Calculated properties

A neutral Y-site vacancy in B2 Ni5 Y1 in Immm, #71 (supercell size: 32 atoms) was studied in HSE12s, where its average DOS within approximately ±0.4 eV of the Fermi level equals 0.341 states/eV per atom.

A neutral Ti-site vacancy in Ta1 Ti2 Zn6 in P6/mmm, #191 (supercell size: 27 atoms) was studied in hybrid DFT (HSE06), where its average DOS within approximately ±0.4 eV of the Fermi level equals 0.439 states/eV per atom.

full-Heusler HfNi₂Sn was studied in DFT (r2SCAN), where its average DOS within approximately ±0.4 eV of the Fermi level equals 0.488 states/eV per atom.

Mg substituting for Zr (site 1 of 4) in Te6 Zr5 in P3̄m1, #164 (1 out of 15) was studied in hybrid DFT (HSE06), where its average DOS within approximately ±0.4 eV of the Fermi level equals 0.475 states/eV per atom.

Zr substituting for Ta in Ta2GaC MAX phase in P63/mmc (1 in 16) was studied in HSEsol, where its average DOS within approximately ±0.4 eV of the Fermi level equals 0.280 states/eV per atom.

As2 Ba5 in P1̄, #2 was studied in hybrid DFT (HSE06), where its average DOS within approximately ±0.4 eV of the Fermi level equals 0.726 states/eV per atom.

Within hybrid DFT (HSE06), a neutral Ir-on-Cu antisite in Ti2MnIr2CuGa2 in P-4m2 (32-atom cell) is found to have an average DOS within approximately ±0.4 eV of the Fermi level of 0.233 states/eV per atom.

A neutral Te-site vacancy (site 2 of 3) in Hf1 Se3 Te3 Zr2 in P3m1, #156 (supercell size: 36 atoms) was studied in optB88-vdW, where its average DOS within approximately ±0.4 eV of the Fermi level equals 0.345 states/eV per atom.